Computed values

Within HSE06 (relaxed in HSE06), fluorine interstitial (F_i) in a-In-Ga-Zn-O with In:Ga:Zn = 3:1:1 (site where it relaxes to a fluoride ion in the -1 charge state, F coordinated to two In (2.20, 2.25 Å) and one Zn (2.26 Å), Fermi level at the CBM, referenced to ½F$_2$) (remark: a learned potential made the glass; not checked against measurements; one site in one model) is found to have a defect formation energy, q = -1 of -2.66 eV. a single Pd adatom at an A step (with a square microfacet) of Ti(0001) was studied in transition-state theory on PBEsol (remark: the same calculation in r2SCAN+rVV10 missed its lab check on barriers), where its terrace hopping rate per path at 25 °C equals 2.5e+08 s⁻¹, its terrace hopping rate per path at 100 °C equals 1.5e+09 s⁻¹, its terrace hopping rate per path at 250 °C equals 1.2e+10 s⁻¹ and its terrace hopping rate per path at 400 °C equals 3.9e+10 s⁻¹. A tin-on-gallium substitution neighboring a gallium vacancy (SnGa–VGa) in indium gallium zinc oxide (InGaZnO$_4$) (P2/m) (ordered-cation model, N↑ − N↓ equivalent to 1 μB at q = -1 and 0 μB at q = -2) was studied in DD-r²SCAN (remark: one charge is never the lowest (negative U); such values missed their lab check), where its vertical PL energy, conduction band electron captured by the defect at q = -1 equals 0.78 eV, its vertical photoionization energy for electron emission from charge state -2 equals 3.15 eV, its E$_{em}$ for hole capture at q = -2 (vertical, if radiative) equals 0.93 eV and its vertical optical ionization energy, hole to the valence band, initial charge state -1 equals 3.31 eV. monolayer SnSSe on monolayer SnSe$_2$, S-Sn-Se from the bottom, in the stacking halfway between AbC AbC and AbC BcA (sites labeled bottom to top, uppercase for anions and lowercase for cations, strained to the same lattice parameter) was studied in HSE06-D3(BJ) on r²SCAN+rVV10 geometries (remark: not checked against measurements; sensitive to the layer spacing, which this method didn't relax), where its bilayer energy minus that of the AbC AbC stacking sequence equals 39.90 meV per unit cell. Within DFT-HSE06, a near-interface O interstitial at HfO$_2$ on GaN(0001) (at 4.4 Å from interface 2 into amorphous HfO$_2$ (GaN (000$\bar{1}$), N face, against HfO$_2$), q = 0: bonded to 3 Hf + 1 O, q = -2: bonded to 4 Hf) (remark: one site in one model; includes a wider rearrangement of the stack; not converged with the cell's size; this method missed its lab check) is found to have a (0/-2) charge transition level above the VBM of GaN of 1.02 eV, a trap level (0/-2) below E$_C$ of GaN of 2.20 eV, a Fermi level above the amorphous HfO$_2$ VBM at which charge states 0 and -2 have equal formation energy of 1.92 eV and a depth of the (0/-2) defect level below the conduction band edge of amorphous HfO$_2$ of 3.64 eV. The band of the O-C stretch of CH3 bonded to O (mixed with the Hf-O stretch of O bonded to C and Hf; the highest in wavenumber of 3 such; one mode per cell) at the reacting site before the step O-Hf(OMe)3* + H2S → O-Hf(OMe)2(SH)* + MeOH (earlier: Hf(OMe)4 monomer binds at O-H and loses OMe as MeOH) on (101)-oriented alpha-cristobalite SiO$_2$ with 4.9 Q3 Si-OH surface sites per nm² (1.6 nm² surface cell) was studied in r²SCAN+rVV10, where its ⟨d⟩ of the stretching bonds equals 1.398 Å, its Cartesian harmonic force constant k coupling the two atoms along their bond equals 23.3 eV/Å² and its relative contribution of the named vibration to the band equals 76 %. the reactant complex for gas-phase oxidative addition of CH$_4$ to Co(CO)$_3$ to give CoH(CH$_3$)(CO)$_3$ (in the doublet electronic state) was studied in PW6B95-D3(BJ)//ωB97X-D3(BJ) (remark: not checked against measurements), where its 298 K enthalpy referenced to the isolated reactants equals 7.4 kJ/mol. A scandium-on-magnesium substitution neighboring a magnesium vacancy (ScMg–VMg) in magnesium oxide (MgO) (most stable configuration of each charge state) was studied in DD-r²SCAN (remark: not checked against measurements), where its min eig(P$_{ij}$), elastic dipole tensor, q = -1, E$_F$ − E$_{VBM}$ = 0 (positive for expansion) equals 5.5 eV, its elastic dipole P$_{mid}$ (intermediate eigenvalue, positive for outward expansion of the crystal), charge -1, E$_F$ = VBM equals 6.7 eV and its maximum principal elastic dipole, charge -1, E$_F$ − E$_{VBM}$ = 0 (positive for expansion) equals 7.2 eV. Within rev-vdW-DF2//r²SCAN+rVV10, the etch step Cl2(g) → 2 Cl (each on 1 Si) (Cl2 breaking its Cl-Cl bond) on bare 4H-SiC(11-20) (1.07 nm² cell) (remark: not checked against measurements) is found to have a pre-reaction adsorption energy, negative for a bound state of -0.71 eV. Within r²SCAN + a Boltzmann size-effect model, yttrium cobalt silicide (YCoSi$_2$) (Cmcm) ((111) surface orientation, [10$\bar{1}$] transport direction, no grain boundaries, purely diffuse surface scattering) (remark: not checked against measurements; its bulk resistivity comes from a calculation that missed its lab check) is found to have a square-wire resistivity at 295 K and 5 nm linewidth of 33.2 μΩ cm, a square-wire resistivity at 295 K and 10 nm linewidth of 25.3 μΩ cm and a square-wire resistivity at 295 K and 20 nm linewidth of 21.4 μΩ cm. initially bare rutile GeO2(110), after adsorbing 1.9 HCl per nm² (1.07 nm² cell) was studied in r²SCAN+rVV10 (remark: from a provisional projection; sensitive to the slab's thickness), where its mean ICOHP per Cl–Ge bond, added Cl with 1 Ge neighbours equals -5.70 eV and its mean ICOBI per Cl–Ge bond, added Cl with 1 Ge neighbours equals 0.70. Within transition-state theory on r²SCAN+rVV10, the reaction NH2* + H2S → SH* + NH3 (surface group's replacement) on amorphous Si2N2O with 1.7 NH2, 3.4 OH and 3.4 NH per nm² (cell area 1.18 nm²) (remark: not checked against measurements; a higher saddle may lie on the way; its edge-sharing tetrahedra may be unusually reactive; one patch of a glass that a learned potential made) is found to have a log10 of the first-order rate constant in s⁻¹ for barrier crossing from the adsorbed state at 300 °C of 6.3 and a log10 of the first-order rate constant in s⁻¹ for barrier crossing from the adsorbed state at 400 °C of 7.0. the W_Hf substitutional defect near the interface of amorphous HfO$_2$ on 1L WSe$_2$ (interface 1, depth 2.7 Å into a-HfO$_2$, 7 oxygen neighbors) was studied in HSE06+D3(BJ) (remark: one site in one model), where its net spin magnetic moment in charge state +1 equals 1 Bohr magnetons, its minimum bond length at the W atom (W–O bond), charge state +1 equals 1.875 Å, its IAO charge of the W atom, charge state +1 equals 1.84 e and its largest local magnetic moment by Hirshfeld analysis, on W, charge state +1 equals 0.78 Bohr magnetons. Within r²SCAN+rVV10 on r²SCAN geometries, interstitially incorporated Mo in amorphous Y$_2$O$_3$ (midgap Fermi level) (remark: not checked against measurements; a learned potential made the glass) is found to have a most stable charge state of 3 e. Within r²SCAN with HSE06 band edges, a tantalum-on-zinc substitution (TaZn) in magnesium zinc oxide (MgZnO$_2$) (Pmc2$_1$) (alloy with ordered site occupancies, growth conditions best suited to forming the defect, μ_Ta − μ_Ta(elemental) = -3.13 eV, μ_Zn − μ_Zn(elemental) = 0 eV) (remark: the host itself is unstable; the chemical potentials are unsure; not checked against measurements) is found to have a charge-state +1 formation energy (E$_F$ at the VB maximum) of 0.49 eV. the oxygen-vacancy–nitrogen complex near the interface of amorphous-HfO$_2$-capped monolayer WS$_2$ (at a depth of 1.1 Å in amorphous HfO$_2$ from interface 1) was studied in HSE06+D3(BJ) (remark: one site in one model; not checked against measurements), where its energy released on binding a free N atom, with the defect in charge state +1 both before and after equals 4.97 eV. Ta(CH3)3Cl2 adsorbed on Si-terminated TaSi2(10-12) precovered with 6.5 I per nm² (1.53 nm² cell) was studied in r²SCAN+rVV10//rev-vdW-DF2 (remark: the same calculation in rev-vdW-DF2 missed its lab check on clean surfaces; the surface itself rearranges; an adsorbed state may be short-lived; the search may have missed a lower arrangement of the layer), where its adsorption energy E$_{ads}$ (negative = bound) equals -0.52 eV. Within DFT-HSE06, N-on-O substitutional defect near the amorphous HfO$_2$/amorphous InGaZn$_4$O$_7$ heterointerface (0.2 Å deep in the a-InGaZn$_4$O$_7$ layer measured from interface 2, bonded to 2 Hf and 1 Zn) (remark: one site in one model) is found to have a net spin magnetic moment in charge state +3 of 0.00 Bohr magnetons, a minimum bond length at the N atom (N–O bond), charge state +3 of 1.412 Å and an IAO charge of the N atom, charge state +3 of -0.17 e. An O atom (bonded to 1 In and 3 Zn; 2.86 Å from the defect) at an O vacancy holding two H (charge +2; as one H on metal and a hydroxyl; the missing O was bonded to 4 Zn; nearest metals Zn at 1.8 Å, Zn at 2.1 Å, Zn at 2.7 Å, Zn at 2.9 Å and Ga at 3.5 Å) in In-Ga-Zn oxide (amorphous, 1:3:6 metal atomic ratio) was studied in DFT-r2SCAN (remark: such values missed their lab check; a learned potential made the glass; the sign means little, as η is near 1), where its nuclear quadrupole coupling constant C_Q of ¹⁷O equals -1.91 MHz and its η (EFG) equals 0.99. A Cl atom (in Cl2HSi; bonded to Si, and to La of the surface; one of 2 alike) of reacted SiHCl3 (split into Cl2HSi (on La and O) and Cl (on La)) on bare h-La$_2$O$_3$(0001) (surface coverage 0.83 nm⁻²) was studied in r²SCAN+rVV10 (remark: other products may be lower), where its interatomic distance between bonded Cl and Si atoms equals 2.08 Å, its adsorbate–surface Cl–La bond length equals 3.28 Å and its height relative to the topmost heavy atom of the surface before adsorption equals 2.7 Å. an O vacancy near the interface of orthorhombic HfO$_2$(100) on amorphous SiO$_2$ (0.6 Å deep in the a-SiO$_2$ layer measured from interface 1, bonded to 1 Hf and 1 Si) was studied in DFT-r2SCAN (remark: one site in one model; the carrier is trapped on other atoms nearby; not converged with the cell's size; the same calculation in HSE06 missed its lab check), where its ε(0/-2) above the valence band of orthorhombic-phase HfO$_2$ equals 4.58 eV. An Al atom (bonded to 4 O at 1.74 to 1.85 Å; 3.3 Å from the defect's centre; 4.8 Å into the amorphous Al2O3 from the interface at the Ga face (0001) of Al0.25Ga0.75N) at interstitial H (charge +1; 4.9 Å into the amorphous Al2O3 from the interface at the N face (000-1) of Al0.25Ga0.75N) in a stack of Al2O3 on Al0.25Ga0.75N(0001) was studied in r²SCAN ΔSCF on HSE06 geometries (remark: atoms' shifts narrowly missed their lab check; one small model of the interface; the glass has partly ordered; the frozen core made Al's shifts 12% off in test molecules; includes this model's interface dipole), where its shift in the aluminum 2p core-electron binding energy from its mean inside the pristine Al$_{0.25}$Ga$_{0.75}$N equals 1.98 eV. polar orthorhombic (Pca21) HfO2 with Ca on 3.12% of the cation sites and Mo on 3.12% of the cation sites (stress-free, one quasi-random Hf30CaMoO64 cell, uniform polarization reversal with the polar and spacer layers swapping roles) was studied in r²SCAN+rVV10 (remark: this method missed its lab check; another path to the same state is lower; real films switch at far lower fields), where its E$_c$,int from the path's maximum slope, forward direction equals 12.9 MV/cm and its E$_c$,int from the path's maximum slope, backward direction equals 13.6 MV/cm. a single Mo adatom at an A step (with a square microfacet) of Zn(0001) was studied in transition-state theory on r²SCAN+rVV10 (remark: this method missed its lab check on barriers; the adatom is metastable, as it's lower once it enters or rearranges the surface; the adatom is partly embedded, or the surface buckles under it; probably depends on the cell's size; functionals disagree on its spin; the prefactor is assumed, and may be tenfold off), where its ledge-diffusion hop rate per path along the step bottom at 25 °C equals 46000 s⁻¹, its ledge-diffusion hop rate per path along the step bottom at 100 °C equals 2.5e+06 s⁻¹, its ledge-diffusion hop rate per path along the step bottom at 250 °C equals 2.5e+08 s⁻¹ and its ledge-diffusion hop rate per path along the step bottom at 400 °C equals 3.5e+09 s⁻¹. Within DFT-r2SCAN, an In atom (bonded to 5 O; to 6 O without the defect; 2.48 Å from the defect) at an O vacancy holding two H (charge +2; as one H on metal and a hydroxyl; the missing O was bonded to 2 In and 1 Zn; nearest metals Zn at 1.8 Å, In at 2.2 Å, In at 2.5 Å, In at 3.4 Å and In at 3.4 Å) in amorphous ternary oxide containing indium and zinc in a mole ratio of 5 to 1 (remark: not checked against measurements; a learned potential made the glass; without the cell's charged background, about 0.2 eV higher per unit of positive charge; with the core hole its sign may differ) is found to have an In 1s XPS binding energy shift (initial-state approximation) referenced to the mean of all In sites in the defect-free film of 0.48 eV and an In 1s binding energy shift in the initial-state approximation, relative to the same atom without the defect of 0.51 eV. An aluminum-on-gallium substitution neighboring a zinc-on-gallium substitution (AlGa–ZnGa) in β-Ga$_2$O$_3$ (C2/m) (defect charge -1, Ga site with CN = 6, host d(Ga–O) = 1.94–2.07 Å) was studied in DFT-r2SCAN (remark: such values missed their lab check), where its initial-state O 1s core-level binding energy shift relative to the pristine crystal for an atom 1.2 Å from the defect center equals -1.03 eV, its initial-state O 1s core-level binding energy shift relative to the pristine crystal for an atom 1.5 Å from the defect center equals -0.85 eV, its initial-state O 1s core-level binding energy shift relative to the pristine crystal for an atom 2.4 Å from the defect center equals -0.45 eV, its initial-state O 1s ΔBE referenced to the defect-free host (1 atom, distance to defect center 2.5 Å, algebraic minimum over 2 nonequivalent sites at that distance) equals -0.78 eV, its O 1s BE(defective) − BE(pristine), initial state only, single atom, higher-valued of 2 kinds of site at 2.5 Å from the defect centre equals -0.51 eV and its initial-state O 1s core-level binding energy shift relative to the pristine crystal for an atom 2.6 Å from the defect center equals -0.65 eV. Within HSE06 on r²SCAN+rVV10 geometries, Ga+Gd co-substituted rocksalt AlN (cation-site fractions: 4.17% Ga, 4.17% Gd) (cell and ions relaxed to zero stress, single Al$_{44}$Ga$_2$Gd$_2$N$_{48}$ SQS cell) (remark: this method missed its lab check; 4f levels left out) is found to have a calculated bandgap (counting any defect levels) of 4.91 eV. the reaction CNH* → CN* + H* on Si-terminated IrSi(011) (axes b < a < c) precovered with 15.3 Si per nm² (supercell area of 1.57 nm²) was studied in r²SCAN+rVV10//rev-vdW-DF2 (remark: the same calculation in rev-vdW-DF2 missed its lab check on clean surfaces' barriers; the barrier may be far too high, as the path may not begin at the reactant's lowest pose; the layer is metastable), where its change in apparent activation energy relative to the clean surface, both measured from the gas phase equals -0.06 eV. Within optB88-vdW//rev-vdW-DF2, H$_2$* → 2 H* on H-precovered Ru(10$\bar{1}$5) (14.8 H/nm²) (supercell area of 1.35 nm²) (remark: the same calculation in rev-vdW-DF2 missed its lab check on clean surfaces' barriers; an adsorbed state may be short-lived; it may split as it lands; the layer has a lower arrangement that the search missed) is found to have an E$_a$ from the adsorbed reactant of 0.08 eV. An O atom (neighbours Zn at 1.97 Å (which has 4 O), In at 2.20 Å (3 O), In at 2.23 Å (6 O), In at 2.41 Å (6 O); 2.62 Å from the defect) at an O vacancy (charge 0; the missing O was bonded to 1 In and 2 Zn; nearest metals In at 1.3 Å, Zn at 1.7 Å, Zn at 2.7 Å, Zn at 2.8 Å and Zn at 3.2 Å) in In-Ga-Zn oxide (amorphous, 5:1:6 metal atomic ratio) was studied in r²SCAN ΔSCF (remark: not checked against measurements; a learned potential made the glass; includes a lasting rearrangement of the glass), where its O 1s XPS binding energy shift vs. the mean over O atoms in the defect-free film equals 0.12 eV. a 3-atom Co cluster on bare CoSi2(111), ending in a Si-Co-Si trilayer (lowest-energy structure found, unreacted with the surface) was studied in r²SCAN+rVV10 (remark: this method missed its lab check; the flat form isn't level), where its binding energy per atom relative to isolated adatoms (positive = bound) equals -0.58 eV, its dissociation energy for loss of one atom as an isolated adatom equals -0.12 eV and its E$_b$/n relative to isolated gas-phase atoms (positive = bound) equals 4.93 eV. the gas-phase ligand exchange via proton transfer MoF$_6$ + CH$_3$C(O)OH → Mo(CH$_3$C(O)O)F$_5$ + HF was studied in r²SCAN-D4//ωB97X-D3(BJ) (remark: the same calculation in ωB97M-V missed its lab check on activation energies; the saddle lies below the separated products), where its enthalpy of activation at 298 K (singlet pathway, from separated reactants) equals 27.5 kJ/mol.